Calculated properties

WGe₂SiO₈ (#156) by DFT-PBEsol → lowest optical phonon frequency at Γ (imaginary shown as negative) -143.6 1/cm
ZnNiTi₂O₆ (#146) by rigid-ion Morse (force field) → lowest optical phonon frequency at Γ (imaginary shown as negative) 149.8 1/cm
Ga₄N₃F₃ (#5) by SevenNet-0 (machine-learned potential) → lowest optical phonon frequency at Γ (imaginary shown as negative) 87.65 1/cm
InGa₃Se₃S (#156), 2 GPa by PBE+D3(BJ) → lowest optical phonon frequency at Γ (imaginary shown as negative) 30.88 1/cm
Ge₂ZrTiO₆ (#99) by MACE-MPA-0 (machine-learned potential) → lowest optical phonon frequency at Γ (imaginary shown as negative) -158.1 1/cm
CaAl₂ZrO₆ (#123) by SevenNet-0 (machine-learned potential) → lowest optical phonon frequency at Γ (imaginary shown as negative) -231.7 1/cm
Sn2Si3O10 (C2) by MACE-MPA-0 (machine-learned potential) → lowest optical phonon frequency at Γ (imaginary shown as negative) -34.85 1/cm
PdNiZn₂ (#47), +3.6% [100]/[001] shear strain by DFT-PBE → lowest optical phonon frequency at Γ (imaginary shown as negative) 123.5 1/cm
MnCoC₂O₆ (#148) by DFT-PBEsol → lowest optical phonon frequency at Γ (imaginary shown as negative) 154.2 1/cm
rhombohedral barium titanate, (0001)-plane biaxial strain: -1% by DFT-PBE → lowest optical phonon frequency at Γ (imaginary shown as negative) 159.8 1/cm, direction-averaged optical dielectric constant 5.617, zero-frequency electronic refractive index (directional average) 2.370, refractive index difference ne − no -0.126; vs measured: unstrained BaTiO3 (P4mm): electronic permittivity = 5.76 (square of refractive index); unstrained BaTiO3 (perovskite, P4mm): refractive index = 2.4; unstrained BaTiO3 (tetragonal, P4mm): size of the birefringence = 0.072 (single crystal, at 546.1 nm)
c-boron phosphide, (001)-plane biaxial strain: +1.5% by r2SCAN+D3(BJ)-ATM → lowest optical phonon frequency at Γ (imaginary shown as negative) 804.9 1/cm, direction-averaged optical dielectric constant 8.760; vs measured: unstrained BP (zinc-blende, F-43m): electronic permittivity = 8.2
CdMg₃O₄ (#8) by SevenNet-0 (machine-learned potential) → lowest optical phonon frequency at Γ (imaginary shown as negative) 90.94 1/cm
HgZnS₂ (#156), +3% uniaxial deformation along [112̄0] by SevenNet-l3i5 (machine-learned potential) → lowest optical phonon frequency at Γ (imaginary shown as negative) 43.42 1/cm
MoTe₂ (molybdenum ditelluride), 2D sheet, -1.6% in-plane uniaxial strain perpendicular to the shortest lattice vector by DFT-PBEsol → lowest optical phonon frequency at Γ (imaginary shown as negative) 117.8 1/cm
La₂TiScO₆ (#148) by SevenNet-0 (machine-learned potential) → lowest optical phonon frequency at Γ (imaginary shown as negative) -48.96 1/cm
In4Al2P5As (Pmm2) by PET-MAD-S 1.6 (machine-learned potential) → lowest optical phonon frequency at Γ (imaginary shown as negative) 48.73 1/cm
KAuS (#63), uniaxially strained by -2.4% along [001], zero transverse strain by DFT-PBEsol → lowest optical phonon frequency at Γ (imaginary shown as negative) 42.92 1/cm
KScNb₂O₆ (#38) by MACE-MPA-0 (machine-learned potential) → lowest optical phonon frequency at Γ (imaginary shown as negative) 42.73 1/cm
Ti2NbN2 (R3m) by PET-OMAD-S (machine-learned potential) → lowest optical phonon frequency at Γ (imaginary shown as negative) 118.6 1/cm
SiC₇ (#215), (001)-plane biaxial strain: +1.6% by DFT-PBEsol → lowest optical phonon frequency at Γ (imaginary shown as negative) 516.7 1/cm
V₂WNb (#225) by DFT-PBEsol → lowest optical phonon frequency at Γ (imaginary shown as negative) 180.9 1/cm
Ga₄P₂AsSb (#160) by DFT-r2SCAN → lowest optical phonon frequency at Γ (imaginary shown as negative) 40.09 1/cm
LiAlO₂ (lithium aluminate) (#166) by DFT (LDA) → lowest optical phonon frequency at Γ (imaginary shown as negative) -246.0 1/cm, direction-averaged optical dielectric constant 3.030, zero-frequency electronic refractive index (directional average) 1.741, refractive index difference ne − no -0.078; vs measured: LiAlO2 (phase not stated): refractive index = 1.6223 (at 589 nm, middle principal value)
NbSiC₂ (#156) by DFT-r2SCAN → lowest optical phonon frequency at Γ (imaginary shown as negative) 87.32 1/cm